First-principles data

1. loss of one I atom from adsorbed MoI3 to the surface, forming MoI2* and I*, on Si-terminated Mo3Si(110): rev-vdW-DF2 length of the breaking Mo-I bond in the transition state 4.18 Å, magnitude of the imaginary frequency at the transition state in the rigid-slab approximation 21 cm^-1, total net Bader charge of the adsorbed species in the TS geometry -0.66 e, ΔZPE‡ (forward) 0.00 eV
2. the aqueous cleavage of the Si-N bond of Si(NH2)3-NHSiH3 (a cluster model of silicon nitride) by HF with HCl, 3 further explicit waters, etchant at 1 mol/L, its parts already together, an alternative to the lowest path found, associative path: LC-ωPBE-D3(BJ)/SMD//B3LYP-D4 (remark: this method missed its lab check; ωB97M-V's Si-N barriers are far below those from measured etch rates) ΔG‡(25 °C, largest rise from reactants or any earlier minimum) 57.9 kJ/mol
3. SiH2Cl adsorbed on Si-terminated C54-TiSi2(111) precovered with 8.8 Si per nm², 1.36 nm² cell: optB88-vdW//rev-vdW-DF2 (remark: the same calculation in rev-vdW-DF2 missed its lab check on clean surfaces) E_form (ref. SiH4(g), HCl(g), H2(g)) -1.44 eV, adsorption energy difference from the bare surface (positive if weaker) -0.09 eV
4. Ti2Rh [I4/mmm], averaged over orientations, single crystal with fully diffuse surfaces: r²SCAN + a Boltzmann size-effect model (remark: not checked against measurements; its bulk resistivity comes from a calculation that missed its lab check) ρ(295 K) of a square wire, w = h = 5 nm 41.8 micro-ohm cm, ρ(295 K) of a square wire, w = h = 10 nm 26.0 micro-ohm cm, ρ(295 K) of a square wire, w = h = 20 nm 18.0 micro-ohm cm, ρ(295 K) of a square wire, w = h = 50 nm 13.3 micro-ohm cm
5. gas-phase dissociative ionization e⁻ + Sn(CH2tBu)Cl3 → Sn(CH2tBu)Cl2⁺ + Cl + 2 e⁻: B2GP-PLYP-D3(BJ)//ωB97X-D3(BJ) (remark: not checked against measurements) thermochemical threshold E_th(0 K) 11.04 eV
6. an interstitial N2 molecule in amorphous In-Ga-Zn oxide (In:Ga:Zn = 3:1:1), at a site beside a void where it rests at charge 0 as an N2 molecule, with N bonded to no metal, and N bonded to no metal, Fermi level at the conduction band minimum, against N2 gas: HISS (remark: a learned potential made the glass; not checked against measurements; without dispersion; one site in one model) charged-state formation energy (q = 0) 1.50 eV
7. (301)[010] symmetric tilt grain boundary in θ-CuAl2: RPBE (remark: not checked against measurements; sensitive to the k-points) σ_GB (grain boundary energy) 0.455 J/m²
8. Hf_i in amorphous WN, inserted into the largest voids, then relaxed, average over sites: RPBE on r²SCAN geometries (remark: the same calculation in r2SCAN missed its lab check; a learned potential made the glass; other atoms move most in some hops; the glass settled further at some sites; some hops don't start from their lowest state; single hops understate the barrier to diffusion) lowest barrier for a single hop 1.46 eV, E_sol at the TS of the minimum-barrier hop (vs. bulk Hf) -0.23 eV
9. gaseous Zn(OiPr)⁺, cation of: isopropoxozinc: ωB97M-V//ωB97X-D3(BJ) (remark: the ion is at best metastable) ground state multiplicity M 1
10. In4AsP3 [P-43m], Si on P's site, an ordered alloy: DD-RSH-CAM (remark: this method missed its lab check) highest stable defect charge state 0.00 e, minimum stable charge state -1 e
11. Pd2Zn [Pnma, no. 62]: RPBE//rev-vdW-DF2 (remark: not checked against measurements; counts from a falsely ferromagnetic state of an element) formation enthalpy -0.45 eV atom⁻¹
12. CaTiO3 crystallized in a perovskite lattice, (111) film at 0% biaxial strain, space group Pnma, pseudocubic axes a ≤ b ≤ c: PBEsol on r²SCAN+rVV10 geometries (remark: not checked against measurements; its symmetry isn't settled) average BEC of Ca along a 2.41 e, mean Born effective charge Z*_bb of Ca 2.45 e, average Born effective charge of Ca along the c axis 2.45 e, average BEC of Ti along a 7.04 e, mean Born effective charge Z*_bb of Ti 6.97 e, average Born effective charge of Ti along the c axis 6.97 e
13. amorphous InGaZnO4, Ga atom (bonded to 4 O; 3.82 Å from the defect) at an O vacancy (charge +2; the missing O was bonded to 3 In and 1 Zn; nearest metals Zn at 1.7 Å, In at 2.2 Å, In at 2.3 Å, Ga at 3.1 Å and Ga at 3.3 Å): HSE06 on r²SCAN geometries (remark: such values missed their lab check; a learned potential made the glass; includes a lasting rearrangement of the glass) C_Q (e²qQ/h) of ⁷¹Ga 10.4 MHz
14. gas-phase abstraction Ir(MeCp)(chd) + CH3 → Ir(cyclo[C(CH2)CHCHCHCH])(chd) + CH4, chd: 1,3-cyclohexadiene: transition-state theory with Eckart tunneling on ωB97M-V//ωB97X-D3(BJ) (remark: not checked against measurements) log₁₀ reaction probability per collision (100 °C, high-pressure limit) -10.1, log₁₀ reaction probability per collision (200 °C, high-pressure limit) -9.1, log₁₀ reaction probability per collision (300 °C, high-pressure limit) -8.4, log₁₀ reaction probability per collision (400 °C, high-pressure limit) -7.8
15. AlN, interstitial C atom (C(i)), charge +4, C3v symmetry, local vibrational mode: the 2nd highest of 2, mostly of atoms other than the defect's C: HSE06 at r²SCAN's lattice harmonic frequency ω 1000 cm^-1
16. a-Al2O3 (7.2 OH/nm²) after the reaction O-H* + Mo(NMe2)4 → O-Mo(NMe2)3* + HNMe2, reaction Mo(NMe2)3* + H2 → MoH(NMe2)2* + HNMe2, surface cell area 1.11 nm²: optB88-vdW//r²SCAN+rVV10 (remark: not checked against measurements; a structure isn't fully relaxed; one patch of a glass that a learned potential made; the precursor's own reaction is doubtful; the slab has a lower form) overall energy change of reaction from isolated reactants to isolated products 1.25 eV
17. clean ruthenium (0001) versus OH-terminated amorphous HfO2 (6.7 OH/nm²), initial uptake of (cyclopentadienyl)tris(dimethylamido)hafnium after the inhibitor thiophene (100 Pa; a layer with a one-molecule gap in each cell wherever it stays), precursor gas at 10 Pa: transition-state theory on optB88-vdW//r²SCAN+rVV10 (no better than guessing on published processes) (remark: r2SCAN+rVV10 missed its lab check on sticking probabilities; first steps on ideal surfaces, not a film's selectivity; one patch of a glass that a learned potential made; this approach missed its lab check on selectivity; uptake on Ru(0001) may be too high) lg of the substrate-to-substrate uptake rate ratio, Ru(0001) divided by HfO2, T = 150 °C -0.7, lg of the substrate-to-substrate uptake rate ratio, Ru(0001) divided by HfO2, T = 250 °C -2.5, lg of the substrate-to-substrate uptake rate ratio, Ru(0001) divided by HfO2, T = 350 °C -3.8
18. clean bixbyite In2O3(111), reaction In(HCOO)2* + HCOOH(g) → In(HCOO)3* + H* (on O) at a top In atom (originally bonded to 5 O), 1.78 nm² supercell: r²SCAN+rVV10 (remark: not checked against measurements; a state may be metastable; the last uptake includes an O atom's return to its site) ligand uptake energy (negative = exothermic) -1.09 eV
19. gas-phase dissociative electron attachment e⁻ + TiCl2(NMe2) → TiCl(NMe2) + Cl⁻: r²SCAN-D4//ωB97X-D3(BJ) (remark: not checked against measurements) thermochemical threshold E_th(0 K) 1.41 eV
20. Si dangling bond bonded to two O atoms and one Si atom near the interface between SiO2 and Si(001) in model 2, 0.9 Å into the amorphous SiO2 from interface 1, total charge 0, reaction: Si• + NH3 → Si-NH2 + H: r²SCAN+rVV10 (remark: one path at one site in one model; the bonds that change differ from those named; the released atom ends up bonded, not free; not checked against measurements) transition-state energy, E_TS, with the bare neutral dangling bond and NH3 in the gas phase as the energy zero 0.28 eV
21. SiO2 (amorphous, densified), one H2O molecule, most favorable site in one cell, center to nearest glass atom 2.65 Å before insertion, shortest contact after insertion 1.98 Å for H–O: rev-vdW-DF2 on r²SCAN+rVV10 geometries (remark: not checked against measurements; the glass is a bond-switching model) binding energy of the dissolved species in the host (free gas as zero, negative if bound) -0.26 eV
22. As-substituted Si3Ge (P-4m2, 2.08% of Ge atoms replaced, dopant density 2.5×10²⁰ cm⁻³), ordered alloy, neutral dopants in a periodic supercell, undoped r2SCAN lattice parameters, without SOC: TASK on r²SCAN geometries (remark: the same calculation in HSE06 missed its lab check; the sampled k-points may miss some valleys) Fermi level relative to the valence band maximum 1.003 eV, electron effective mass from the plasma frequency 0.448 m_e, ħω_p 0.880 eV
23. SiH3Cl adsorbed at the bare (100) facet of TiN, molecularly adsorbed at 0.86 per nm²: vdW-DF2 (remark: the same calculation in r2SCAN+rVV10 missed its lab check; the program warned about an electronic state; at best metastable, as a reacted form is lower in r2SCAN+rVV10) adsorption energy (negative if bound) -0.37 eV
24. In on Sn's site beside a vacancy of S in free-standing monolayer 1T-SnS2: HSE06 (remark: a lower bound, as the guest's own compounds aren't counted; not checked against measurements) formation enthalpy of the neutral defect in the Sn-rich limit, with the In chemical potential set by solid In 0.65 eV, formation enthalpy of the neutral defect in the S-rich limit, with the In chemical potential set by solid In -0.03 eV